Computed values

Crystal & Space group & System & observed & Theory & Remark & Result \\
\hline
ordered Hf$_{0.8}$Zr$_{0.2}$SSe & P3m1, no. 156 & Te replacing S (TeS) (site 2 of 5), site fraction 1/15 & - & rVV10 & - & substitution energy 1.45 eV \\
Zn$_5$Mg$_2$S$_7$ & R3m, no. 160 & Li replacing Mg (LiMg) (site 2 of 2), site fraction 1/6 & - & DFT (r2SCAN) & - & unit-cell parameter a 3.839 Å; cell parameter along the c axis 66.75 Å; ⟨d⟩ from the doped site to its 4 NNs 2.384 Å; ΔV$_{atom}$/V$_{atom}$ -0.699 % \\
In$_2$Hf & - & (010)-oriented film, t ≈ 14 Å, outermost In atoms replaced with Sn & - & DFT (r2SCAN) & - & vacuum work function 3.87 eV \\
wolframite indium niobate & - & Ga replacing Nb (GaNb), site fraction 1/4 & - & DFT (PBEsol) & - & net spin magnetic moment per cell 2 Bohr magnetons; maximum site-projected spin moment 0.472 Bohr magnetons \\
Mo$_2$WSSe$_5$ & Cm, no. 8 & 2D sheet, layer number N = 1 & - & HSE06+D3 & doubtful & electron affinity χ 3.74 eV \\
strontium arsenide & Immm, no. 71 & - & - & r2SCAN+rVV10 & - & theoretical lowest direct band-gap energy E$_{dir}$ 0.403 eV \\
PdRh & P3m1, no. 156 & (11$\bar{2}$0) slab, 9.5 Å thin film & - & rev-vdW-DF2 & - & density of electronic states g(E) within roughly 0.2 eV on either side of the Fermi level 1.848 states/eV per atom \\
Ir$_2$TiCaGe & I$\bar{4}$m2, no. 119 & (100) slab, 4.0 Å thin film & - & DFT (PBEsol) & - & density of electronic states g(E) within roughly 0.2 eV on either side of the Fermi level 0.886 states/eV per atom \\
Pt$_2$W & Cmcm, no. 63 & (001) slab, 6.8 Å thin film & - & DFT (PBEsol) & - & density of electronic states g(E) within roughly 0.2 eV on either side of the Fermi level 0.543 states/eV per atom \\
GeSiC & Cm, no. 8 & (010) slab, 5.0 Å thin film & - & hybrid DFT (HSE06) & - & theoretical energy gap 0.00 eV \\
In$_7$Y & Fm$\bar{3}$m, no. 225 & Cd replacing In (CdIn) (next to 10 In and 2 Y), site fraction 1/28 & - & DFT (r2SCAN) & - & density of electronic states g(E) within roughly 0.4 eV on either side of the Fermi level 0.459 states/eV per atom \\
MnBi2S4 & I41/amd & Fe substituting for Mn, 1 in 4 & - & hybrid DFT (HSE06) & - & theoretical HOMO-LUMO energy gap ΔE$_{HL}$ 1.312 eV; net spin magnetic moment per cell 1 Bohr magnetons; maximum site-projected spin moment 4.320 Bohr magnetons \\
iron(II) fluoride & C2/m, no. 12 & (110) slab, 12.0 Å thin film & - & DFT (PBEsol) & not the ground state & electron affinity χ 4.47 eV \\
strontium stannate & C222$_1$, no. 20 & N replacing O (NO) (site 1 of 4), site fraction 1/24 & undoped SrSnO3 (perovskite, Pnma): optical gap 4.06 eV & hybrid DFT (HSE06) & doubtful & theoretical largest spacing between adjacent energy levels near the Fermi level 1.755 eV \\
SnTiMg$_2$Cu$_4$S$_2$Te$_6$ & Cm, no. 8 & - & - & PET-OMat-S (machine-learned potential) & - & isotropic shear modulus μ (Hill approximation) 16.23 GPa; Hill-averaged Young's modulus 43.86 GPa; maximum zone-centre phonon frequency ω$_{max}$ of the modelled cell 367.0 1/cm; enthalpy of mixing ΔH$_{mix}$ from the Cm end members Cu$_2$MgSnSTe$_3$ and Cu$_2$MgTiSTe$_3$ 0.910 meV atom⁻¹; ν (Hill average) 0.351; aggregate compressional wave velocity V$_P$ 3.781 km/s \\
MoW$_4$Ta & P2$_1$/m, no. 11 & (001) slab, 15.5 Å thin film & - & optB88-vdW & - & density of electronic states g(E) within roughly 0.2 eV on either side of the Fermi level 0.570 states/eV per atom \\
FeReP & - & (010)-oriented film, thickness t ≈ 8 Å & - & hybrid DFT (HSE06) & - & density of electronic states g(E) within roughly 0.2 eV on either side of the Fermi level 0.289 states/eV per atom; spin polarization around the Fermi energy 6.34 %; maximum site-projected spin moment 2.621 Bohr magnetons \\
Sr3Al2SnO9 & P-3m1 & neutral O interstitial, 45-atom cell & - & DFT (PBEsol) & - & density of electronic states g(E) within roughly 0.4 eV on either side of the Fermi level 0.571 states/eV per atom \\
TaNbW6 & Imm2 & (100) surface, 7.9 Å film & - & r2SCAN+SOC & - & density of electronic states g(E) within roughly 0.2 eV on either side of the Fermi level 0.857 states/eV per atom \\
Ga$_6$N$_3$P$_2$As & Pm, no. 6 & - & - & rev-vdW-DF2 & - & density of electronic states g(E) within roughly 0.4 eV on either side of the Fermi level 0.038 states/eV per atom \\
ordered W$_{0.625}$Mo$_{0.375}$ & R32, no. 155 & (10$\bar{1}$0) slab, 10.2 Å thin film & - & vdW-DF2 & - & vacuum work function 4.68 eV \\
In$_6$NP$_3$As$_2$ & Cm, no. 8 & neutral In-site vacancy (VIn) (site 1 of 6), 36-atom host supercell, chemical potentials taken from the elemental phases & - & hybrid DFT (HSE06) & doubtful: it includes the strain energy of another functional's geometry & defect formation energy 3.05 eV \\
Co$_8$FeHf$_3$ & R3m, no. 160 & neutral Co-on-Hf antisite (CoHf) (next to 12 Co, 1 Fe and 3 Hf), 36 atoms per supercell & - & DFT (PBEsol) & - & density of electronic states g(E) within roughly 0.4 eV on either side of the Fermi level 1.286 states/eV per atom; spin polarization around the Fermi energy -44.70 %; net spin magnetic moment per cell 32.85 Bohr magnetons; maximum site-projected spin moment 2.737 Bohr magnetons \\
β-CaB$_2$H$_8$ & P4$_2$/m, no. 84 & neutral H-site vacancy (VH) (site 3 of 3), 44-atom host supercell, chemical potentials taken from the elemental phases & - & DFT (PBEsol) & - & defect formation energy 1.99 eV \\